Relaxed structures from a DFT study of these cases:
- a Ga dangling bond (backed by three N) with added SH near the interface of Si3N4 on the polar faces of GaN
- a Ga dangling bond (backed by three N) near the interface of Si3N4 on the polar faces of GaN

They can include metastable forms and reference structures, such as a clean host or a free molecule. Learned potentials proposed many of the starting structures, and made any amorphous part.

A periodic cell (Ga75H21N146SSi50, charge +1, net moment 1 μB), relaxed in r2SCAN:
293
Lattice="11.4786 0 0 -0.4415 11.4701 0 -0.2932 -0.2245 23.9293" pbc="T T T"
H 7.191 10.31 0.023
N 10.142 1.23 0.45
N 0.019 6.627 0.544
N 9.169 4.401 0.691
N 1.669 0.435 0.837
N 6.976 1.967 0.789
N 3.825 2.714 0.845
N 0.746 3.565 0.843
N 6.12 4.983 0.769
N 2.151 8.858 0.819
N 10.52 9.636 0.77
N 4.289 11.091 0.791
N 3.045 5.778 0.853
N 8.285 7.356 0.922
N 5.249 8.078 0.885
N 7.395 10.405 1.007
Ga 8.717 2.502 1.251
Ga 10.115 7.841 1.334
Ga 9.21 10.969 1.304
Ga 0.386 1.678 1.358
Ga 5.678 3.174 1.405
Ga 10.934 4.876 1.418
Ga 4.737 6.264 1.408
Ga 1.771 7.031 1.353
Ga 0.823 10.182 1.37
Ga 6.514 0.279 1.45
Ga 3.356 0.901 1.452
Ga 2.569 4.091 1.457
Ga 7.831 5.564 1.459
Ga 3.901 9.335 1.483
Ga 6.979 8.616 1.553
N 0.333 1.748 3.332
N 8.771 2.513 3.264
N 10.944 4.841 3.335
N 1.673 7.093 3.336
N 10.083 7.851 3.295
N 0.794 10.126 3.347
N 9.195 10.943 3.281
N 6.516 0.206 3.399
N 3.456 0.954 3.401
N 5.638 3.269 3.364
N 2.552 4.012 3.398
N 7.854 5.558 3.378
N 4.796 6.325 3.378
N 3.893 9.367 3.4
N 6.981 8.62 3.458
Ga 10.503 9.651 3.947
Ga 1.661 0.454 3.964
Ga 10.063 1.242 3.97
Ga 6.99 2.004 3.956
Ga 3.884 2.745 4.007
Ga 0.783 3.522 3.977
Ga 9.187 4.275 3.972
Ga 6.082 5.039 4.013
Ga 3.006 5.817 3.969
Ga -0.072 6.614 3.999
Ga 8.33 7.343 4.007
Ga 5.21 8.09 4.05
Ga 2.106 8.864 3.996
Ga 7.434 10.433 3.998
Ga 4.327 11.159 4.038
N 1.663 0.466 5.942
N 10.055 1.234 5.933
N 6.979 1.998 5.929
N 0.786 3.535 5.933
N 9.184 4.285 5.924
N 3.001 5.822 5.936
N -0.09 6.603 5.946
N 8.317 7.355 5.95
N 2.117 8.878 5.942
N 10.491 9.654 5.904
N 3.885 2.763 5.957
N 6.09 5.046 5.958
N 5.204 8.109 5.986
N 7.428 10.425 5.953
N 4.327 11.164 5.981
Ga 6.536 0.219 6.591
Ga 3.439 0.981 6.564
Ga 0.341 1.753 6.558
Ga 8.733 2.505 6.573
Ga 5.653 3.259 6.583
Ga 2.56 4.041 6.566
Ga 10.946 4.813 6.557
Ga 7.858 5.568 6.554
Ga 4.761 6.317 6.589
Ga 1.688 7.099 6.576
Ga 10.074 7.891 6.585
Ga 6.979 8.636 6.568
Ga 3.87 9.383 6.6
Ga 0.778 10.137 6.552
Ga 9.19 10.921 6.587
N 3.445 0.992 8.517
N 0.34 1.763 8.529
N 8.723 2.512 8.535
N 5.646 3.258 8.544
N 2.564 4.043 8.535
N 10.948 4.826 8.51
N 7.85 5.584 8.494
N 4.763 6.316 8.541
N 1.69 7.106 8.525
N 10.075 7.921 8.539
N 6.969 8.643 8.516
N 3.863 9.379 8.55
N 0.776 10.118 8.507
N 6.519 0.209 8.563
N 9.189 10.924 8.555
Ga 1.673 0.435 9.052
Ga 0.797 3.559 9.14
Ga 9.17 4.319 9.111
Ga 6.101 5.045 9.15
Ga -0.084 6.627 9.121
Ga 8.306 7.371 9.116
Ga 5.209 8.109 9.14
Ga 10.049 1.24 9.155
Ga 6.961 1.992 9.195
Ga 3.879 2.769 9.178
Ga 2.991 5.83 9.173
Ga 2.103 8.879 9.209
Ga 7.42 10.411 9.177
Ga 4.29 11.161 9.163
Ga 10.52 9.692 9.258
N 1.661 0.358 10.955
N 9.162 4.352 11.04
N -0.085 6.658 11.047
N 8.319 7.394 11.036
N 10.047 1.258 11.134
N 0.79 3.583 11.14
N 6.107 5.022 11.099
N 2.983 5.837 11.136
N 5.217 8.085 11.084
N 7.41 10.414 11.142
N 4.224 11.134 11.133
N 6.964 1.971 11.173
N 3.869 2.772 11.177
N 2.114 8.856 11.181
N 10.521 9.752 11.306
Ga 0.372 1.729 11.556
Ga 10.917 4.896 11.623
Ga 6.45 0.156 11.732
Ga 3.349 0.976 11.684
Ga 8.746 2.581 11.697
Ga 7.843 5.642 11.71
Ga 4.777 6.289 11.705
Ga 10.065 7.91 11.733
Ga 6.979 8.611 11.709
Ga 5.666 3.259 11.806
Ga 2.559 4.089 11.795
Ga 1.642 7.08 11.813
Ga 3.898 9.307 11.772
Ga 9.106 11.002 11.867
Ga 0.881 10.137 11.982
S 1.53 1.237 13.417
N 8.978 2.931 13.549
N 5.674 11.27 13.543
H 4.236 1.338 13.646
N 10.781 5.187 13.571
N 8.065 5.765 13.631
N 4.915 6.179 13.619
N 9.995 7.804 13.634
N 6.982 8.283 13.601
H 3.259 3.094 13.75
N 5.671 3.313 13.82
N 3.034 4.097 13.802
N 1.422 7.053 13.752
N 4.033 8.708 13.766
N 9.04 -0.033 13.932
H -0.025 4.524 13.978
N 1.521 9.736 14.009
H 6.646 3.509 14.053
Si 9.142 4.561 14.077
H 4.215 9.653 14.136
Si 8.394 7.407 14.157
Si 5.475 7.666 14.209
Si -0.221 6.816 14.268
Si 4.699 4.698 14.384
Si 5.494 1.159 14.501
H 0.441 2.702 14.473
Si 2.378 8.291 14.512
H 9.343 10.946 14.472
Si 6.97 11.102 14.618
Si 8.796 1.685 14.697
N 7.199 1.323 15.197
N 0.527 3.42 15.191
Si 0.86 10.524 15.299
Si 2.153 3.872 15.376
N 1.515 0.743 15.671
N 9.177 4.321 15.747
N 10.646 10.616 15.733
N 10.067 1.819 15.914
N 3.35 2.685 15.878
N 5.692 7.634 15.918
N 8.47 7.828 15.868
N 4.649 0.364 15.955
N -0.385 6.765 16.021
N 6.617 10.145 15.968
N 4.717 4.805 16.109
Si 10.572 3.449 16.197
N 2.806 8.005 16.202
Si -0.181 0.765 16.363
Si 3.073 1.115 16.371
H 9.005 5.11 16.357
N 1.969 5.245 16.418
Si 7.046 8.555 16.471
Si 9.804 7.558 16.914
Si 4.382 7.898 16.929
N 1.283 9.993 16.94
H 6.397 1.991 17.044
Si 4.551 3.307 16.992
Si 5.286 10.813 16.961
Si 3.467 5.372 17.24
Si 0.49 5.733 17.172
Si -0.365 10.166 17.358
N 11.06 4.186 17.63
Si 2.516 9.129 17.638
N 4.256 9.53 17.576
N 5.695 2.31 17.718
H 6.813 6.019 17.847
N 2.613 1.313 17.992
N 10.294 8.882 17.972
N -0.163 0.289 18.057
N 9.398 6.408 18.102
N 4.083 6.669 18.13
N 6.864 0.089 18.198
N 3.501 3.964 18.202
N 7.088 8.729 18.182
H 2.078 0.572 18.418
N 0.605 6.721 18.602
H 8.713 2.118 18.72
Si 7.925 5.967 18.809
Si 7.373 10.324 18.908
Si 2.672 2.713 18.974
N 9.635 2.179 19.145
Si 10.054 3.86 19.079
Si 5.922 1.242 19.17
N 8.351 4.4 19.348
Si 10.564 6.486 19.39
N 2.105 8.82 19.364
Si 10.341 0.659 19.475
N 8.972 10.638 19.54
Si 6.496 8.094 19.75
Si 10.102 9.265 19.68
Si 4.279 6.252 19.861
N 4.972 -0.083 19.966
N 1.283 3.003 19.975
Si 1.603 7.239 19.966
N 10.925 4.954 20.091
N 3.799 2.288 20.16
N 5.425 4.876 20.179
N 2.564 5.829 20.284
N 7.495 6.829 20.266
N 9.895 7.738 20.34
N 4.889 7.896 20.306
N 6.629 9.726 20.339
N 6.397 2.452 20.375
N 2.135 0.294 20.532
Si 7.111 4.018 20.451
Si 1.118 4.629 20.632
N -0.032 9.863 20.622
Si 1.715 10.039 20.612
Si 3.771 0.72 20.816
Si 4.897 3.345 20.779
Si 4.777 9.715 20.827
Si 1.123 1.574 21.076
H -0.391 10.676 21.141
N 10.982 0.91 21.166
Si 8.688 7.344 21.49
H 0.168 8.212 21.535
N 0.704 7.345 21.574
N 3.136 9.86 21.697
Si 7.257 10.075 21.936
N 8.354 0.269 22.156
N 7.356 4.285 22.184
N 0.768 4.813 22.335
N 8.202 8.725 22.33
N 4.515 3.626 22.43
N 9.54 6.004 22.373
N 5.525 10.133 22.423
H 7.552 0.806 22.508
N 4.073 0.927 22.488
Si 9.789 1.247 22.523
N 1.667 2.289 22.549
N 10.11 3.02 22.526
H 5.494 6.113 22.563
Si -0.171 6.22 22.661
Si 8.96 4.38 22.847
Si 5.781 4.717 22.952
Si 4.047 10.818 22.977
Si 3.421 2.397 23.056
Si 0.369 3.338 23.053
H 1.921 8.631 23.727
H 10.152 9.394 23.679
H 7.931 7.289 23.841
H 4.994 7.907 23.794

A periodic cell (Ga75H21N146SSi50, charge +2), relaxed in HSE06:
293
Lattice="11.4786 0 0 -0.4415 11.4701 0 -0.2932 -0.2245 23.9293" pbc="T T T"
H 7.245 10.296 0.026
N 10.149 1.232 0.455
N 0.017 6.63 0.539
N 9.169 4.404 0.687
N 6.984 1.967 0.814
N 3.829 2.715 0.838
N 0.75 3.566 0.839
N 6.116 4.98 0.757
N 2.156 8.86 0.835
N 10.529 9.638 0.791
N 4.293 11.092 0.781
N 1.676 0.436 0.862
N 3.045 5.778 0.88
N 8.294 7.358 0.93
N 5.256 8.08 0.896
N 7.409 10.403 1.014
Ga 8.725 2.503 1.258
Ga 10.123 7.842 1.347
Ga 9.222 10.97 1.323
Ga 6.522 0.272 1.448
Ga 0.395 1.683 1.365
Ga 5.682 3.174 1.407
Ga 10.938 4.876 1.415
Ga 4.742 6.264 1.411
Ga 1.771 7.032 1.36
Ga 0.832 10.184 1.391
Ga 3.366 0.904 1.456
Ga 2.572 4.086 1.464
Ga 7.831 5.563 1.453
Ga 3.908 9.337 1.49
Ga 6.989 8.615 1.561
N 0.347 1.746 3.345
N 8.79 2.508 3.274
N 10.959 4.836 3.338
N 1.683 7.093 3.348
N 10.098 7.849 3.31
N 9.213 10.942 3.302
N 6.528 0.198 3.402
N 3.469 0.951 3.409
N 5.648 3.265 3.368
N 2.562 4.004 3.409
N 7.867 5.552 3.376
N 4.809 6.32 3.383
N 3.904 9.366 3.41
N 0.808 10.127 3.368
N 6.997 8.615 3.465
Ga 7.005 1.999 3.947
Ga 1.676 0.455 3.977
Ga 10.083 1.24 3.986
Ga 3.897 2.74 4.016
Ga 0.794 3.516 3.99
Ga 9.202 4.273 3.973
Ga 6.096 5.034 4.012
Ga 3.018 5.812 3.966
Ga -0.059 6.607 4.006
Ga 8.345 7.336 4.008
Ga 5.224 8.085 4.049
Ga 2.117 8.863 4.009
Ga 10.523 9.648 3.966
Ga 7.449 10.428 4
Ga 4.34 11.158 4.046
N 7.004 1.991 5.928
N 9.208 4.28 5.932
N 3.019 5.813 5.94
N 10.523 9.649 5.931
N 1.685 0.463 5.967
N 10.088 1.229 5.962
N 3.903 2.751 5.973
N 0.804 3.519 5.958
N 6.112 5.038 5.959
N -0.07 6.59 5.958
N 8.34 7.347 5.954
N 5.225 8.098 5.987
N 2.13 8.876 5.963
N 7.452 10.416 5.957
N 4.345 11.16 5.996
Ga 6.563 0.212 6.581
Ga 3.455 0.972 6.589
Ga 0.373 1.74 6.597
Ga 8.755 2.501 6.57
Ga 5.675 3.25 6.576
Ga 2.58 4.035 6.571
Ga 10.97 4.802 6.568
Ga 7.879 5.56 6.552
Ga 4.782 6.305 6.584
Ga 1.709 7.089 6.578
Ga 10.097 7.881 6.587
Ga 7.001 8.626 6.562
Ga 3.893 9.37 6.594
Ga 0.806 10.145 6.588
Ga 9.213 10.911 6.59
N 8.753 2.504 8.54
N 5.671 3.245 8.54
N 2.586 4.033 8.545
N 10.982 4.81 8.531
N 7.879 5.572 8.496
N 4.789 6.295 8.54
N 1.715 7.094 8.53
N 10.106 7.911 8.546
N 6.996 8.628 8.513
N 3.893 9.356 8.543
N 6.559 0.198 8.554
N 3.468 0.976 8.561
N 0.384 1.741 8.615
N 0.817 10.139 8.573
N 9.217 10.91 8.565
Ga 10.059 1.224 9.149
Ga 9.199 4.311 9.113
Ga 6.129 5.028 9.143
Ga -0.056 6.617 9.127
Ga 8.332 7.359 9.11
Ga 5.238 8.085 9.128
Ga 4.338 11.133 9.133
Ga 1.73 0.43 9.173
Ga 6.987 1.982 9.179
Ga 3.906 2.768 9.182
Ga 0.835 3.562 9.165
Ga 3.019 5.818 9.179
Ga 2.14 8.858 9.204
Ga 7.447 10.39 9.168
Ga 10.545 9.678 9.26
N 9.197 4.343 11.043
N 8.347 7.382 11.031
N 6.143 4.993 11.099
N 3.005 5.819 11.136
N -0.06 6.645 11.055
N 5.248 8.049 11.074
N 7.45 10.384 11.141
N 4.302 11.076 11.088
N 1.748 0.427 11.195
N 10.068 1.239 11.154
N 6.996 1.957 11.16
N 3.901 2.776 11.17
N 0.83 3.562 11.219
N 2.15 8.839 11.179
N 10.561 9.749 11.315
Ga 0.373 1.738 11.466
Ga 10.937 4.894 11.646
Ga 6.506 0.136 11.701
Ga 3.562 0.964 11.714
Ga 8.764 2.582 11.692
Ga 7.869 5.633 11.704
Ga 4.803 6.257 11.698
Ga 10.084 7.898 11.731
Ga 6.998 8.582 11.704
Ga 5.69 3.239 11.784
Ga 1.669 7.057 11.816
Ga 3.939 9.269 11.752
Ga 2.611 4.092 11.888
Ga 9.127 10.977 11.868
Ga 0.918 10.08 11.978
H 4.157 1.209 13.431
N 6.118 -0.117 13.515
N 8.989 2.946 13.541
N 10.78 5.209 13.586
N 8.075 5.771 13.621
N 4.959 6.089 13.603
N 9.984 7.825 13.632
N 6.965 8.258 13.594
N 1.394 7.099 13.745
S 1.554 1.183 13.77
H 2.285 2.374 13.774
N 2.907 4.201 13.803
N 4.035 8.662 13.751
N 9.026 -0.012 13.932
N 5.581 3.166 13.85
H -0.021 4.57 14.008
N 1.518 9.761 14.001
H 6.532 3.423 14.125
Si 9.143 4.574 14.078
H 4.251 9.594 14.134
Si 8.387 7.41 14.154
Si 5.476 7.59 14.196
Si 4.537 4.621 14.348
Si -0.236 6.841 14.272
Si 5.51 1.262 14.441
H 0.301 2.812 14.444
Si 2.38 8.296 14.498
H 9.307 10.957 14.477
Si 6.947 11.147 14.611
Si 8.778 1.712 14.686
N 7.196 1.354 15.199
N 0.493 3.44 15.214
Si 2.132 3.942 15.321
Si 0.857 10.47 15.325
N 1.525 0.783 15.439
N 9.15 4.332 15.746
N 3.301 2.705 15.848
N 10.665 10.637 15.751
N 4.647 0.405 15.881
N 10.034 1.847 15.908
N 5.676 7.633 15.906
N 8.457 7.848 15.862
N 6.596 10.161 15.935
N -0.407 6.791 16.022
N 4.649 4.805 16.077
Si 10.543 3.481 16.215
N 2.777 8.051 16.197
Si 3.107 1.135 16.334
Si 11.21 0.779 16.374
H 8.96 5.12 16.35
N 1.924 5.269 16.428
Si 7.024 8.57 16.448
Si 9.788 7.581 16.915
Si 4.368 7.914 16.912
Si 5.285 10.845 16.925
H 6.357 2.008 17.029
Si 4.5 3.322 16.972
N 1.313 10.107 16.957
Si 3.426 5.386 17.226
Si 0.456 5.755 17.179
Si -0.351 10.205 17.394
N 4.249 9.563 17.534
N 11.028 4.215 17.64
Si 2.525 9.162 17.633
N 5.635 2.309 17.688
H 6.802 6.047 17.845
N 2.536 1.323 17.914
N -0.183 0.332 18.044
N 10.307 8.908 17.967
N 9.387 6.436 18.106
N 4.056 6.686 18.108
N 6.83 0.114 18.174
N 3.465 3.977 18.189
N 7.07 8.758 18.16
H 2.164 0.545 18.433
N 0.582 6.747 18.601
H 8.655 2.159 18.849
Si 7.914 5.992 18.809
Si 2.649 2.712 18.943
Si 7.346 10.353 18.887
N 9.623 2.209 19.143
Si 10.034 3.891 19.086
Si 5.867 1.266 19.151
N 2.094 8.841 19.34
N 8.338 4.427 19.35
Si 10.551 6.511 19.4
Si 10.319 0.691 19.491
N 8.958 10.668 19.51
Si 6.486 8.117 19.731
Si 10.081 9.287 19.674
Si 4.265 6.271 19.84
N 4.955 -0.089 19.945
N 1.29 3.019 19.973
Si 1.588 7.255 19.95
N 3.822 2.259 20.083
N 10.92 4.976 20.093
N 5.406 4.891 20.166
N 6.385 2.474 20.343
N 2.551 5.85 20.267
N 7.478 6.851 20.259
N 9.873 7.766 20.34
N 4.877 7.919 20.275
N 6.623 9.747 20.322
Si 7.09 4.044 20.445
N 2.123 0.312 20.495
Si 1.115 4.65 20.626
N -0.041 9.889 20.588
Si 1.706 10.054 20.592
Si 4.878 3.349 20.747
Si 3.76 0.711 20.806
Si 4.767 9.731 20.809
Si 1.118 1.592 21.067
H -0.395 10.698 21.115
N 10.978 0.922 21.164
N 0.681 7.354 21.549
Si 8.668 7.361 21.489
H 0.136 8.212 21.506
N 3.123 9.886 21.673
Si 7.244 10.089 21.924
N 8.355 0.277 22.156
N 7.344 4.293 22.175
N 0.762 4.822 22.329
N 8.179 8.738 22.327
N 4.497 3.621 22.4
N 9.527 6.016 22.366
N 5.513 10.145 22.401
H 7.551 0.821 22.486
N 4.059 0.933 22.473
Si 9.788 1.253 22.537
N 1.663 2.296 22.541
N 10.107 3.025 22.529
H 5.464 6.105 22.552
Si -0.184 6.225 22.651
Si 8.951 4.387 22.844
Si 5.765 4.711 22.938
Si 0.364 3.346 23.05
Si 4.04 10.826 22.965
Si 3.413 2.4 23.05
H 1.92 8.638 23.745
H 10.167 9.401 23.702
H 5.004 7.909 23.808
H 7.947 7.293 23.851

A periodic cell (Ga75H21N146SSi50), relaxed in HSE06:
293
Lattice="11.4786 0 0 -0.4415 11.4701 0 -0.2932 -0.2245 23.9293" pbc="T T T"
H 7.228 10.301 0.017
N 10.16 1.234 0.447
N 0.028 6.63 0.538
N 9.184 4.405 0.686
N 6.995 1.968 0.806
N 3.84 2.717 0.839
N 0.761 3.568 0.837
N 6.137 4.988 0.766
N 2.167 8.859 0.821
N 10.537 9.637 0.775
N 4.306 11.088 0.778
N 1.686 0.435 0.851
N 3.058 5.78 0.872
N 8.304 7.36 0.92
N 5.265 8.079 0.887
N 7.415 10.403 1.001
Ga 8.738 2.503 1.248
Ga 10.132 7.842 1.338
Ga 9.228 10.972 1.305
Ga 6.53 0.274 1.44
Ga 3.377 0.903 1.443
Ga 0.404 1.683 1.354
Ga 5.693 3.178 1.398
Ga 10.951 4.879 1.409
Ga 4.754 6.265 1.409
Ga 1.782 7.032 1.353
Ga 0.84 10.183 1.375
Ga 2.583 4.088 1.456
Ga 7.848 5.567 1.453
Ga 3.917 9.336 1.481
Ga 6.997 8.616 1.551
N 0.352 1.746 3.329
N 8.794 2.511 3.261
N 10.965 4.838 3.328
N 1.689 7.092 3.336
N 10.102 7.847 3.298
N 0.813 10.123 3.348
N 9.216 10.94 3.283
N 6.532 0.199 3.389
N 3.476 0.95 3.393
N 5.654 3.268 3.356
N 2.568 4.007 3.397
N 7.873 5.556 3.371
N 4.815 6.321 3.377
N 3.91 9.363 3.398
N 7 8.614 3.454
Ga 7.007 2 3.939
Ga 1.681 0.453 3.962
Ga 10.086 1.239 3.972
Ga 3.902 2.74 4.005
Ga 0.8 3.517 3.979
Ga 9.208 4.276 3.965
Ga 6.101 5.035 4.01
Ga 3.023 5.813 3.965
Ga -0.053 6.608 4.001
Ga 8.348 7.339 4.007
Ga 5.228 8.086 4.05
Ga 2.123 8.861 4.001
Ga 10.526 9.647 3.951
Ga 7.451 10.429 3.99
Ga 4.345 11.155 4.036
N 1.687 0.459 5.936
N 10.082 1.227 5.934
N 6.996 1.99 5.908
N 0.805 3.522 5.934
N 9.207 4.287 5.912
N 3.021 5.815 5.93
N -0.067 6.592 5.946
N 8.337 7.349 5.948
N 2.134 8.872 5.945
N 10.52 9.645 5.905
N 7.446 10.414 5.939
N 3.903 2.753 5.95
N 6.111 5.039 5.952
N 5.224 8.098 5.983
N 4.347 11.155 5.976
Ga 8.748 2.506 6.547
Ga 6.559 0.212 6.58
Ga 3.459 0.971 6.572
Ga 0.373 1.739 6.577
Ga 5.671 3.25 6.575
Ga 2.58 4.033 6.566
Ga 10.97 4.801 6.562
Ga 7.878 5.56 6.554
Ga 4.78 6.305 6.591
Ga 1.71 7.089 6.582
Ga 10.097 7.88 6.585
Ga 6.999 8.629 6.569
Ga 3.891 9.373 6.599
Ga 0.804 10.14 6.57
Ga 9.208 10.905 6.574
N 6.553 0.201 8.543
N 3.475 0.976 8.516
N 8.732 2.521 8.491
N 5.664 3.247 8.528
N 2.585 4.033 8.522
N 10.975 4.81 8.512
N 7.872 5.573 8.493
N 4.784 6.295 8.54
N 1.714 7.092 8.527
N 10.099 7.904 8.532
N 6.989 8.631 8.515
N 3.886 9.36 8.54
N 0.807 10.124 8.525
N 9.202 10.896 8.528
N 0.376 1.74 8.553
Ga 1.731 0.42 9.135
Ga 10.039 1.229 9.087
Ga 9.196 4.307 9.113
Ga -0.06 6.612 9.127
Ga 8.328 7.359 9.115
Ga 5.227 8.087 9.138
Ga 6.984 1.987 9.174
Ga 3.895 2.758 9.185
Ga 0.834 3.553 9.156
Ga 6.122 5.024 9.151
Ga 3.011 5.808 9.193
Ga 2.125 8.866 9.215
Ga 10.543 9.679 9.249
Ga 7.436 10.4 9.181
Ga 4.328 11.143 9.155
N 9.996 1.251 11.01
N 9.194 4.341 11.042
N -0.065 6.64 11.048
N 8.338 7.377 11.031
N 1.749 0.408 11.057
N 6.984 1.97 11.148
N 3.891 2.765 11.144
N 6.136 4.987 11.106
N 2.997 5.809 11.143
N 5.238 8.049 11.076
N 4.294 11.091 11.093
N 0.832 3.565 11.156
N 2.125 8.855 11.18
N 7.425 10.4 11.159
N 10.544 9.737 11.272
Ga 0.352 1.719 11.428
Ga 10.954 4.875 11.637
Ga 6.474 0.168 11.726
Ga 8.765 2.567 11.689
Ga 7.869 5.623 11.714
Ga 4.791 6.253 11.707
Ga 10.086 7.9 11.724
Ga 6.994 8.588 11.704
Ga 3.918 9.285 11.743
Ga 3.468 0.953 11.77
Ga 5.655 3.218 11.764
Ga 1.666 7.069 11.817
Ga 9.146 11.008 11.818
Ga 2.602 4.054 11.913
Ga 0.892 10.158 11.999
H 3.495 1.036 13.362
S 0.221 0.941 13.458
N 6.094 0.057 13.569
H 1.552 1.046 13.573
N 8.979 2.92 13.554
N 10.811 5.182 13.581
N 8.096 5.751 13.629
N 5.005 6.082 13.606
N 9.996 7.8 13.623
N 6.982 8.254 13.591
N 1.402 7.121 13.743
N 4.059 8.667 13.742
N 2.933 4.249 13.808
N 5.564 3.121 13.884
N 9.007 -0.008 13.959
H -0.002 4.521 14.005
N 1.566 9.8 14.006
H 6.534 3.39 14.085
Si 9.172 4.551 14.076
H 4.261 9.599 14.131
Si 8.403 7.397 14.15
Si 5.493 7.591 14.196
Si -0.216 6.826 14.268
Si 4.535 4.635 14.367
H 0.407 2.65 14.512
Si 2.386 8.326 14.495
H 9.295 10.942 14.492
Si 5.65 1.363 14.645
Si 6.95 11.186 14.636
Si 8.867 1.706 14.752
N 0.546 3.396 15.2
N 7.282 1.382 15.326
Si 2.171 3.892 15.295
Si 0.887 10.544 15.327
N 1.566 0.726 15.719
N 9.211 4.312 15.743
N 10.662 10.624 15.761
N 4.689 0.473 15.94
N 3.371 2.723 15.871
N 5.705 7.634 15.906
N 8.472 7.845 15.858
N 6.585 10.166 15.93
N 10.09 1.825 16.003
N -0.394 6.776 16.021
N 4.689 4.827 16.097
Si 10.61 3.45 16.211
N 2.826 8.008 16.179
Si -0.099 0.779 16.362
Si 3.068 1.166 16.367
H 9.026 5.096 16.353
N 1.943 5.24 16.423
Si 7.043 8.58 16.44
Si 9.803 7.573 16.91
Si 4.392 7.913 16.905
N 1.262 9.921 16.944
Si 5.282 10.85 16.939
Si 4.534 3.343 17.004
H 6.421 2.058 17.091
Si 3.437 5.393 17.219
Si 0.486 5.743 17.169
Si -0.364 10.169 17.366
N 4.251 9.561 17.534
N 11.059 4.213 17.642
Si 2.521 9.115 17.63
N 5.693 2.36 17.742
H 6.813 6.037 17.852
N 2.657 1.344 18.01
N 10.275 8.891 17.977
N -0.119 0.29 18.08
N 9.4 6.42 18.1
N 4.071 6.692 18.115
N 6.854 0.111 18.187
N 3.503 4.004 18.224
N 7.084 8.762 18.157
H 2.036 0.634 18.369
N 0.605 6.74 18.601
H 8.771 2.126 18.669
Si 7.932 5.981 18.807
Si 7.373 10.35 18.891
Si 2.687 2.738 18.982
Si 10.066 3.88 19.081
Si 5.917 1.269 19.166
N 9.657 2.196 19.16
N 8.359 4.417 19.352
Si 10.568 6.506 19.385
N 2.127 8.824 19.367
Si 10.368 0.67 19.467
N 8.973 10.66 19.535
Si 6.501 8.115 19.723
Si 10.1 9.281 19.672
Si 4.28 6.268 19.836
N 4.983 -0.063 19.965
N 1.291 3.023 19.98
Si 1.605 7.251 19.958
N 10.931 4.976 20.097
N 3.8 2.311 20.185
N 5.433 4.897 20.193
N 2.567 5.847 20.283
N 7.498 6.851 20.254
N 9.899 7.755 20.343
N 4.898 7.916 20.282
N 6.636 9.743 20.323
N 6.4 2.473 20.379
Si 7.115 4.039 20.447
N 2.144 0.306 20.534
Si 1.125 4.65 20.626
N -0.021 9.873 20.609
Si 1.726 10.051 20.595
Si 3.777 0.732 20.814
Si 4.907 3.363 20.785
Si 4.787 9.734 20.811
Si 1.137 1.591 21.07
H -0.373 10.689 21.124
N 10.998 0.92 21.17
Si 8.688 7.358 21.48
H 0.161 8.216 21.514
N 0.701 7.353 21.565
N 3.151 9.88 21.682
Si 7.267 10.085 21.918
N 8.373 0.272 22.161
N 7.368 4.297 22.182
N 0.775 4.825 22.333
N 8.199 8.732 22.326
N 4.531 3.635 22.439
N 9.542 6.017 22.372
N 5.539 10.145 22.407
H 7.57 0.811 22.499
N 4.083 0.935 22.488
Si 9.809 1.252 22.518
N 1.681 2.302 22.548
N 10.123 3.027 22.529
H 5.503 6.122 22.568
Si -0.171 6.227 22.647
Si 8.972 4.389 22.843
Si 5.796 4.725 22.947
Si 3.433 2.405 23.048
Si 0.38 3.347 23.046
Si 4.061 10.825 22.961
H 1.932 8.633 23.731
H 10.171 9.395 23.686
H 7.957 7.296 23.841
H 5.013 7.906 23.799
